Simulation summary

Calculations on the band of the rock of CH2 bonded to C and Si (the higher in wavenumber of 2 such; one mode per cell) at the reacting site after the step O-H* + Si(nPr)(OMe)3 → O-Si(nPr)(OMe)2* + MeOH on amorphous SiO2 with 4.1 OH/nm² (supercell cross-section 1.5 nm²) with PBEsol (remark: such values missed their lab check in r2SCAN+rVV10; one small patch, and a learned potential made the glass; the product may have lower forms) yield a band position (harmonic approximation) of 794 cm-1.

Calculations on interstitial N in diamond cubic Si [Fd-3m] (charge 0, Cs symmetry, local vibrational mode: the 3rd highest of 4, mostly of atoms other than the defect's N) with PBEsol at r²SCAN's lattice yield a harmonic vibrational frequency (64-site supercell, single k-point) of 524 cm-1.